DFT results

## amorphous InGaZnO₄, H atom (neighbours Zn at 1.69 Å (which has 3 O), Zn at 1.70 Å (2 O); nearest O at 2.85 and 2.89 Å) at an O vacancy holding two H (charge 0; as two H on metals; the missing O was bonded to 1 Ga and 2 Zn; nearest metals Zn at 1.5 Å, Zn at 2.7 Å, Zn at 2.8 Å, Zn at 3.5 Å and Ga at 3.5 Å)
LAK on r²SCAN geometries results
remark: such values missed their lab check, which had only other elements; a learned potential made the glass; the structure isn't a minimum in HSE06; includes a lasting rearrangement of the glass
²H quadrupole coupling constant C_Q: 0.087 MHz
asymmetry parameter η of the electric field gradient tensor: 0.02